Calculated properties

HfWSi2C4 (P3m1, trigonal) by rev-vdW-DF2 → density of states N(E) averaged over approximately EF ± 0.2 eV 0.335 states/eV per atom
MgCdZn2 (Cmmm, orthorhombic) by BEEF-vdW → density of states N(E) averaged over approximately EF ± 0.2 eV 0.372 states/eV per atom
ZrGa2Si (P4/mmm, tetragonal) by HSE06 → density of states N(E) averaged over approximately EF ± 0.2 eV 0.386 states/eV per atom, Voigt–Reuss–Hill shear modulus 30.67 GPa, isotropic Young's modulus in the Voigt–Reuss–Hill (VRH) scheme 84.14 GPa, elastic constant C11 154.1 GPa, elastic constant C12 72.17 GPa, elastic constant C13 104.0 GPa
Ti4AuInN2 (P-6m2) by r²SCAN → density of states N(E) averaged over approximately EF ± 0.2 eV 0.519 states/eV per atom
Sr2MgAlIn2 (Cm, monoclinic), uniaxial ε_[010] = +2.25%, ε⊥ = 0 by MS-PBEl → density of states N(E) averaged over approximately EF ± 0.2 eV 0.414 states/eV per atom, E_strain 2.984 meV atom⁻¹, uniaxial stress (tension positive) 1.502 GPa
LaFeSi3 (I4mm) by PBEsol → density of states N(E) averaged over approximately EF ± 0.2 eV 0.442 states/eV per atom, Voigt–Reuss–Hill shear modulus 75.36 GPa, isotropic Young's modulus in the Voigt–Reuss–Hill (VRH) scheme 187.7 GPa, elastic constant C11 219.9 GPa, elastic constant C12 62.63 GPa, elastic constant C13 80.80 GPa
PtPdNi2Si2 (P4mm) by WC → density of states N(E) averaged over approximately EF ± 0.2 eV 0.151 states/eV per atom
VPt2Al (Fm-3m) by r²SCAN → density of states N(E) averaged over approximately EF ± 0.2 eV 0.654 states/eV per atom, mean carrier speed at the Fermi energy 4.564 10⁵ m/s, spin polarization near the Fermi level 30.04 %, maximum local spin moment 1.954 μ_B
Zr3TiBi2P2 (P3m1, trigonal) by PBEsol → density of states N(E) averaged over approximately EF ± 0.2 eV 0.328 states/eV per atom, Voigt–Reuss–Hill shear modulus 65.67 GPa, isotropic Young's modulus in the Voigt–Reuss–Hill (VRH) scheme 165.7 GPa, elastic constant C11 174.3 GPa, elastic constant C12 76.53 GPa, elastic constant C13 89.73 GPa
HfPt2Ni (P4/mmm, tetragonal) by PBEsol → density of states N(E) averaged over approximately EF ± 0.2 eV 0.211 states/eV per atom, mean carrier speed at the Fermi energy 3.026 10⁵ m/s, direction-averaged Drude plasma frequency 2.386 eV, free-carrier plasma energy in the ab plane 2.343 eV, Drude plasma energy ħω_p along the c axis 2.470 eV, bulk resistivity × MFP, directional mean 62.31 10⁻¹⁶ Ω m²
TaNb2HfC4 (P3m1, trigonal) by r2SCAN+rVV10 → density of states N(E) averaged over approximately EF ± 0.2 eV 0.467 states/eV per atom
Ba2FeAgO6 (Fm-3m) by MS-PBEl (remark: not the ground state) → density of states N(E) averaged over approximately EF ± 0.2 eV 0.432 states/eV per atom, spin polarization near the Fermi level -45.99 %, maximum local spin moment 2.547 μ_B
Y2Zn (I4/mcm, tetragonal) by HSE06 → density of states N(E) averaged over approximately EF ± 0.2 eV 1.026 states/eV per atom
SrPdIn (P-6m2, hexagonal) by r²SCAN → density of states N(E) averaged over approximately EF ± 0.2 eV 0.630 states/eV per atom, mean carrier speed at the Fermi energy 5.936 10⁵ m/s, direction-averaged Drude plasma frequency 5.480 eV, free-carrier plasma energy in the ab plane 5.903 eV, Drude plasma energy ħω_p along the c axis 4.516 eV, bulk resistivity × MFP, directional mean 12.69 10⁻¹⁶ Ω m²
WRh2Cu (I4/mmm) by r2SCAN+SOC → density of states N(E) averaged over approximately EF ± 0.2 eV 0.423 states/eV per atom, mean carrier speed at the Fermi energy 5.720 10⁵ m/s
MnGa2Sn6 (P-62m) by HSE12 (remark: not the ground state) → density of states N(E) averaged over approximately EF ± 0.2 eV 0.406 states/eV per atom, maximum local spin moment 4.473 μ_B
CaCu2P (I-4m2) by TM → density of states N(E) averaged over approximately EF ± 0.2 eV 0.499 states/eV per atom, mean carrier speed at the Fermi energy 3.887 10⁵ m/s
Ta2W2Cu (I4/mmm, tetragonal) by LAK → density of states N(E) averaged over approximately EF ± 0.2 eV 0.591 states/eV per atom
YHf2N3 (P-3m1, trigonal), +1% uniaxial strain parallel to [0001] by r²SCAN → density of states N(E) averaged over approximately EF ± 0.2 eV 0.242 states/eV per atom, E_strain 1.444 meV atom⁻¹, uniaxial stress (tension positive) 3.737 GPa
InSn2Te3 (P-3m1) by PBEsol → density of states N(E) averaged over approximately EF ± 0.2 eV 0.400 states/eV per atom, direction-averaged Drude plasma frequency 3.979 eV, free-carrier plasma energy in the ab plane 3.842 eV, Drude plasma energy ħω_p along the c axis 4.239 eV, bulk resistivity × MFP, directional mean 23.15 10⁻¹⁶ Ω m², in-plane ρλ product 24.21 10⁻¹⁶ Ω m²
IrPt (P4/nmm) by PBEsol+SOC → density of states N(E) averaged over approximately EF ± 0.2 eV 1.132 states/eV per atom
VTiSiC3 (P3m1, trigonal) by PBEsol → density of states N(E) averaged over approximately EF ± 0.2 eV 0.430 states/eV per atom, Voigt–Reuss–Hill shear modulus 50.00 GPa, isotropic Young's modulus in the Voigt–Reuss–Hill (VRH) scheme 138.4 GPa, elastic constant C11 341.3 GPa, elastic constant C12 138.6 GPa, elastic constant C13 117.2 GPa
NbVFe (Imma, orthorhombic), -1.2% (010) biaxial strain by PBEsol → density of states N(E) averaged over approximately EF ± 0.2 eV 1.232 states/eV per atom, E_strain 4.953 meV atom⁻¹, mean in-plane normal stress in the tension-positive convention -5.105 GPa
Hf4CN2 (I-4m2, tetragonal) by r²SCAN → density of states N(E) averaged over approximately EF ± 0.2 eV 0.542 states/eV per atom